First-principles data

| formula | space group | system | method | remark | formation energy [eV/atom] |
|---|---|---|---|---|---|
| CaCuAs | P4/nmm | - | DFT-PBEsol | - | -0.76 |
| Hf3Co2Ni2Si5 (hafnium cobalt nickel silicide) | Pmm2 | - | DFT (r2SCAN) | - | -0.58 |
| Ba2AgIn7 intermetallic | P-4m2 | - | LAK | doubtful: it includes the strain energy of another functional's geometry | -0.42 |
| InBiSb2S3Te3 | Cm | Cm ordering, 100% unlike pairs | r²SCAN+D3(BJ) | - | -0.32 |
| Cu2HgSiSe2Te2 | Aem2 | - | hybrid DFT (HSE06) | doubtful: it includes the strain energy of another functional's geometry | -0.29 |
| Ca2NiI (calcium nickel iodide) | P21/m | - | PET-OMat-S (machine-learned potential) | - | -0.72 |
| AuCd2AlTe4 | I-42m | - | DFT-PBEsol | - | -0.30 |
| W8Re intermetallic | I4/mmm | - | DFT (r2SCAN) | - | 0.01 |
| Hg2Mg2SSe3 | P3m1 | - | hybrid DFT (HSE06) | - | -0.86 |
| PbCdSnTe3 (lead cadmium tin telluride) | P3m1 | - | hybrid DFT (HSE06) | - | -0.37 |
| ScTi2Fe3 | P4/mmm | - | DFT-PBEsol | - | -0.35 |
| VMnFeAl intermetallic | F-43m | - | MACE-MPA-0 (machine-learned potential) | - | -0.36 |